Simulation summary

orthorhombic CsSrAsSe₄(1 0 0) surface (space group Pnma) / r2SCAN+rVV10 / ionization potential 4.0 eV
tetragonal AgZn₂BO₄ (space group I4̄2m) / HSE06 hybrid DFT / calculated direct band gap 3.11 eV
orthorhombic BeO (space group Ima2), temperature: 300, grain: 20 / Boltzmann equation in PET-MAD, on a structure that the potential relaxed and DFT didn't / isotropic average of the lattice thermal conductivity κl at 300 K from MLP-based BTE calculations 41.22 W/mK / κL along the highest-κL direction (BTE, MLIP, 300 K) 57.04 W/mK / smallest eigenvalue of κ_lat (ML potential, phonon BTE, T = 300 K) 28.22 W/mK / ratio of largest to smallest principal lattice thermal conductivity at 300 K from the phonon Boltzmann equation with a machine-learnt potential 2.02 / direction-averaged LTC in the isotopically pure limit at 300 K (MLP-based phonon BTE) 41.28 W/mK / MLIP-BTE average phonon linewidth normalized by frequency at 300 K 0.82 %; vs experiment: BeO (P63mc): thermal conductivity = 250 W/(m K) (substrate)
monoclinic MnBeB₃ (space group P2/m) / DFT (PBEsol) / magnetization M 0.0 μB/atom
H2Xe (space group I4/mmm) / the Bethe-Salpeter equation (on r2SCAN's bands) / S1 exciton binding energy (BSE) 2.569 eV / oscillator strength of the first bright exciton along its strongest polarization direction 18.1 per nm³ / total oscillator strength f_tot of the first bright exciton 6.04 per nm³ / offset above S1 of the lowest singlet exciton that is not optically dark 0.000 meV / energy of the first bright exciton relative to the lowest singlet exciton 0.000 meV
TiNb2C3 (space group C2/m), spin-orbit: if heavy / isotropic Eliashberg theory in r2SCAN / r2SCAN-based isotropic Migdal–Eliashberg critical temperature corrected for spin-orbit interaction where applicable 8.0 K
PtAuInBi (space group P3m1) / r2SCAN, intrinsic part, bands filled at 300 K / r²SCAN intrinsic SHC for a spin current polarized along its flow direction 287 ħ/e S/cm / σSH (r2SCAN) 416 ħ/e S/cm
Na3CaFe2(PO4)3 (space group C2/c) / r2SCAN+U, with HSE06's ε∞ / highest zone-centre phonon wavenumber with the longitudinal-optical (LO) correction 1171 cm^-1 / 1/ε∞ − 1/ε_0 0.281
hexagonal CuPS (space group P6₁) / r2SCAN+rVV10 / ΔEf -0.3 eV atom⁻¹
trigonal RbZr₅N₆ (space group P3̄m1) / phonons alone in r2SCAN, at 300 K / electron λ_mfp (300 K, r2SCAN) 2.6 nm
tetragonal Co₂OsSi₄ (space group I4₁/a) / r2SCAN meta-GGA / D_calc 7.75 g/cm^3 / energy above the lowest-energy combination of other phases 144 meV/atom / cohesive energy of the solid 5.51 eV atom⁻¹ / D(EF) 0.01 per eV per atom
tetragonal BaNb₇O₉(0 0 1) surface (space group P4/mmm) / r2SCAN meta-GGA / γ_surf 1.1 J/m²
tetragonal Li₂HgSiO₄ (space group I4̄2m) / r2SCAN, without spin-orbit coupling / electron effective mass 0.37 m_e
LiSrAsO4 (space group P31c) / r2SCAN meta-GGA / ΔEf -2.3 eV atom⁻¹
Mg4VO5 (space group R-3m) / r2SCAN+U / average volume per atom 9 Å^3/atom
cubic LiMgIrSn (space group F4̄3m) / r2SCAN+rVV10 / D_calc 8.86 g/cm^3 / energy above the lowest-energy combination of other phases -46 meV/atom / cohesive energy of the solid 4.10 eV atom⁻¹ / D(EF) 0.39 per eV per atom